First-principles data

a search for surface states (r²SCAN) gives gallium iodate (P63) a calculated in-gap extent of unoccupied surface states below the bulk CBM of 0.00 eV, a calculated band gap narrowing due to occupied surface states of 0.76 eV and a calculated total in-gap energy width of surface states of 0.76 eV.
a search for surface states (r²SCAN+rVV10) gives Zn2CdSe3 (Cc) (remark: may differ on a face or cut of like energy) a calculated in-gap extent of unoccupied surface states below the bulk CBM of 0.00 eV, a calculated band gap narrowing due to occupied surface states of 0.03 eV and a calculated total in-gap energy width of surface states of 0.03 eV.
a search for surface states (r²SCAN+rVV10) predicts that magnesium germanium phosphide (I-42d) (remark: may differ on a face or cut of like energy) has a calculated in-gap extent of unoccupied surface states below the bulk CBM of 0.49 eV, a calculated band gap narrowing due to occupied surface states of 0.00 eV and a calculated total in-gap energy width of surface states of 0.49 eV.
a search for surface states (r²SCAN) gives arsenopyrite-type RuSbS (remark: may differ on a face or cut of like energy) a calculated in-gap extent of unoccupied surface states below the bulk CBM of 0.35 eV, a calculated band gap narrowing due to occupied surface states of 0.43 eV and a calculated total in-gap energy width of surface states of 0.78 eV.
a search for surface states (r²SCAN) predicts that inverse perovskite Sr3GeO (Pnma) has a calculated in-gap extent of unoccupied surface states below the bulk CBM of 0.47 eV, a calculated band gap narrowing due to occupied surface states of 0.00 eV and a calculated total in-gap energy width of surface states of 0.47 eV.
a search for surface states (r²SCAN+rVV10) gives ordered PbTe0.8Se0.2 (I4/mmm) (remark: may differ on a face or cut of like energy) a calculated in-gap extent of unoccupied surface states below the bulk CBM of 0.00 eV, a calculated band gap narrowing due to occupied surface states of 0.00 eV and a calculated total in-gap energy width of surface states of 0.00 eV.
a search for surface states (r²SCAN+rVV10) gives ZnCdHg2S4 (I-42m) a calculated in-gap extent of unoccupied surface states below the bulk CBM of 0.00 eV, a calculated band gap narrowing due to occupied surface states of 0.00 eV and a calculated total in-gap energy width of surface states of 0.00 eV.
a search for surface states (r²SCAN) predicts that PbSb2O6-type calcium metaantimonate has a calculated in-gap extent of unoccupied surface states below the bulk CBM of 0.00 eV, a calculated band gap narrowing due to occupied surface states of 0.27 eV and a calculated total in-gap energy width of surface states of 0.27 eV.
a search for surface states (r²SCAN+rVV10) predicts that Ag2Ba3S4 (C2/m) (remark: may differ on a face or cut of like energy) has a calculated in-gap extent of unoccupied surface states below the bulk CBM of 0.00 eV, a calculated band gap narrowing due to occupied surface states of 0.41 eV and a calculated total in-gap energy width of surface states of 0.41 eV.
a search for surface states (r²SCAN+rVV10) gives Cd2HgTeSe2 (Cmc21) (remark: may differ on a face or cut of like energy; a narrow gap among heavy atoms, without spin-orbit coupling) a calculated in-gap extent of unoccupied surface states below the bulk CBM of 0.00 eV, a calculated band gap narrowing due to occupied surface states of 0.00 eV and a calculated total in-gap energy width of surface states of 0.00 eV.
a search for surface states (r²SCAN) gives InCu2BSe4 (I-4) a calculated in-gap extent of unoccupied surface states below the bulk CBM of 0.00 eV, a calculated band gap narrowing due to occupied surface states of 0.00 eV and a calculated total in-gap energy width of surface states of 0.00 eV.
a search for surface states (r²SCAN) predicts that chalcopyrite magnesium silicon arsenide (remark: may differ on a face or cut of like energy) has a calculated in-gap extent of unoccupied surface states below the bulk CBM of 0.44 eV, a calculated band gap narrowing due to occupied surface states of 0.00 eV and a calculated total in-gap energy width of surface states of 0.44 eV.
a search for surface states (r²SCAN) gives GaMgAgSe3 (Cm) a calculated in-gap extent of unoccupied surface states below the bulk CBM of 0.00 eV, a calculated band gap narrowing due to occupied surface states of 0.00 eV and a calculated total in-gap energy width of surface states of 0.00 eV.
a search for surface states (r²SCAN) predicts that scheelite strontium tungstate has a calculated in-gap extent of unoccupied surface states below the bulk CBM of 0.01 eV, a calculated band gap narrowing due to occupied surface states of 0.05 eV and a calculated total in-gap energy width of surface states of 0.06 eV.
a search for surface states (r²SCAN) predicts that Y2Se3 (Fddd) (remark: may differ on a face or cut of like energy) has a calculated in-gap extent of unoccupied surface states below the bulk CBM of 0.00 eV, a calculated band gap narrowing due to occupied surface states of 0.15 eV and a calculated total in-gap energy width of surface states of 0.15 eV.
a search for surface states (r²SCAN) gives SnCu3P7 (P21/m) (remark: may differ on a face or cut of like energy) a calculated in-gap extent of unoccupied surface states below the bulk CBM of 0.00 eV, a calculated band gap narrowing due to occupied surface states of 0.10 eV and a calculated total in-gap energy width of surface states of 0.10 eV.